Task: estimate the one-shot HSE06 on r2SCAN+rVV10 orbitals and geometries result for an isolated slab with 6 metal-atom layers built from bulk ferroelectric Pca21 ZrO2 in the (111) orientation (polar axis c, with 1 × (OH⁻ added on the positive face and H⁺ added on the negative face), doped with 1 Si for Zr per 46 Å² cell, dopants in the middle layers) (remark: not checked against measurements).
Answer: Si solution energy E_sol (α-cristobalite as source, monoclinic ZrO2 as by-product) 2.228 eV per Si

Task: estimate the LDA on r2SCAN+rVV10 geometries result for an isolated slab with 6 metal-atom layers built from bulk ferroelectric Pca21 Hf0.5Zr0.5O2 in the (111) orientation (polar axis c, Hf and Zr in alternate planes, with 1 × (OH⁻ added on the positive face and H⁺ added on the negative face), doped with 1 Si for Hf per 45 Å² cell, dopants in the outermost cation layer at the polarization's positive face) (remark: not checked against measurements).
Answer: Si solution energy E_sol (α-cristobalite as source, monoclinic HfO2 as by-product) 0.474 eV per Si